DFT results

[DFT-HSE06] monoclinic HfO₂ (P2₁/c, #14), Rh dopant on a Hf site, net spin moment: 1 μB for charge -2, 0 μB for charge -3, metastable defect configuration for charge -3 (remark: a lower electronic state was found; one vibration describes it poorly; the host also self-traps holes; such barriers missed their lab check, and real ones can be far lower): Marcus capture barrier (hole capture at charge -3) = 1.06 eV
[DD-r2SCAN] wurtzite GaN (P63mc), Ag on Ga's site, net spin 2 μB at charge 0 and 1 μB at charge -1 (remark: such barriers missed their lab check, and real ones can be far lower): Marcus capture barrier (electron capture at charge 0) = 1.98 eV, Marcus capture barrier (hole capture at charge -1) = 0.69 eV
[DFT-HSE06] diamond cubic Si (Fd-3m), Se on Si's site, net spin 1 μB at charge +1 and 0 μB at charge 0 (remark: such barriers missed their lab check, and real ones can be far lower): Marcus capture barrier (electron capture at charge +1) = 0.62 eV
[DD-r2SCAN] β-Si3N4 (P63/m), Sc on Si's site, net spin 1 μB at charge 0 and 0 μB at charge -1 (remark: such barriers missed their lab check, and real ones can be far lower): Marcus capture barrier (hole capture at charge -1) = 0.02 eV
[DFT-HSE06] 4H-SiC (P63mc), interstitial Ta, net spin 0 μB at charge +3 and 1 μB at charge +2 (remark: such barriers missed their lab check, and real ones can be far lower): Marcus capture barrier (electron capture at charge +3) = 1.47 eV, classical capture barrier from the configuration-coordinate curves (hole capture at charge +2) = 0.38 eV, Marcus capture barrier (hole capture at charge +2) = 0.26 eV